Computed values

rev-vdW-DF2 gives the reaction AlH(CH3)2* → Al(CH3)2* + H* on Al/Ir-terminated IrAl(110) precovered with 7.8 CH3 per nm² (1.02 nm² cell) (remark: this method puts whole depositions too far uphill; an adsorbed state may be short-lived) a reaction energy (each species adsorbed separately) of -0.50 eV.